{"compound": "C5H8NO3PS", "space_group": "P21/c", "system": "at 3 GPa", "method": "r²SCAN+D3(BJ)", "longest O bond length in the first coordination shell [Å]": 1.599, "ΔV/V [%]": -10.99}
{"compound": "Cs2KRbS6", "space_group": "Cm, No. 8", "method": "PBE0", "computed minimum direct band gap [eV]": 3.352}